DFT results

w-Ga0.500Sc0.500N with a 180° domain wall on (21-30), IDB* model, kink interval 2½ cells, step mechanism: kink motion, random configurations: 1, sites: 216 by r²SCAN+rVV10 => Ga mean bond length (domain interior) 1.973 Å, Sc mean bond length (domain interior) 2.090 Å, Ga mean bond length (domain wall) 1.977 Å, Sc mean bond length (domain wall) 2.095 Å
the 180° domain wall on (10-10) in wurtzite GaN, the zigzag inversion boundary IDB*, at +1% biaxial strain across the polar axis by r²SCAN+rVV10 => Ga mean bond length (domain interior) 1.954 Å, Ga mean bond length (domain wall) 1.949 Å, average Ga bond length at the saddle point of domain-wall motion 1.941 Å